First-principles data

| Compound | Case | Theory | Remark | Transition-state Cu–O bond length for the bond being broken [Å] | ZPE correction to the forward barrier [eV] |
|---|---|---|---|---|---|
| reaction Cu(P(CH3)3)(acac)* → Cu(P(CH3)3)* + acac* on Al-terminated θ-CuAl2(001) precovered with 10.9 Al per nm² | 1.83 nm² cell, acac: acetylacetonate | rev-vdW-DF2 | the saddle has no imaginary mode on a rigid slab; an earlier saddle may be higher | 2.79 | -0.01 |